When Pd2Co3Pt2Ni (space group I-4m2) (+1.5% biaxial strain in the (100) plane, other dimensions held) is calculated with EAM (force field), the energy relative to the unstrained cell is 8.019 meV/atom and the mean in-plane stress, positive in tension is 6.438 GPa.
We ran PBEsol on Mg4NiRhCo2Sb4 (space group I222) and found that its volume is 18.2 Å³ per atom.
When Hf6MnAsP (space group P-6) (spins alternating (10-11) planes) is calculated with PBEsol, the density is 12.75 g/cm³ and the mean distance to the nearest neighbour is 2.656 Å.
When Sc5RhPd4 (space group P4/mmm) is calculated with PBEsol, the density of states within about 0.2 eV of the Fermi level is 0.632 states/eV per atom.
When ordered MgSi0.25Ge0.75P0.5As1.5 (space group P1) (under uniaxial strain of +0.75% in the [001] direction) is calculated with PET-OMat-S (machine-learned potential), the energy relative to the unstrained cell is 0.279 meV/atom and the uniaxial stress, positive in tension is 0.508 GPa.
We ran AM05 on In4Ga3P5Bi2 (space group R3m) (remark: doubtful: it includes the strain energy of another functional's geometry) and found that its energy of formation is -0.02 eV per atom.
When Al4TaC5 (space group I4/m) is calculated with PBEsol, the volume is 9.9 Å³ per atom.
When LaRhSiP (space group P4/nmm) is calculated with LDA, the energy of formation is -1.22 eV per atom.
When Al2TiO5 (space group Pnnm) (5 GPa) is calculated with MACE-MPA-0 (machine-learned potential), the volume is 11.7 Å³ per atom.
We ran MS0 on Ti3GeN2 (space group P6_3/mmc) (ε_biax = -0.75% in the (11-20) plane) and found that its density of states within about 0.4 eV of the Fermi level is 0.428 states/eV per atom.
We ran PET-OMat-S (machine-learned potential) on TaSi7C8 (space group P3m1) (remark: without LO-TO splitting) and found that its top optical phonon is 887 cm⁻¹.
We ran PET-OMat-S (machine-learned potential) on Ti2Fe3Al (space group P4/mmm) and found that its bulk modulus is 170 GPa.
When Ce2PdGe (space group P2_1/m) is calculated with BEEF-vdW (remark: doubtful: it includes the strain energy of another functional's geometry), the energy of formation is -0.67 eV per atom.
We ran HSE03 on TiAgGe2 (space group P4/nmm) (on the lattice of HfAgGe2) and found that its computed band gap is 0.00 eV.
When ordered Zn0.5Cd0.5S0.25Se0.25Te0.5 (space group Amm2) (ε_biax = -1.6% in the (001) plane) is calculated with PBEsol, the hole mass (harmonic mean over directions) is 0.142 m_e, the energy relative to the unstrained cell is 2.762 meV/atom and the mean in-plane stress, positive in tension is -0.950 GPa.
We ran G0W0+BSE on ordered MgS0.125Se0.875 (space group P3m1) (ε_biax = -4.5% in the (0001) plane) and found that its refractive index at 589 nm with excitons is 2.301.